Y4TeSe3 (space group P63/mmc) | r²SCAN+rVV10 | ε1 at 633 nm: -7.7 | optical dielectric constant (imaginary part, 633 nm): 4.3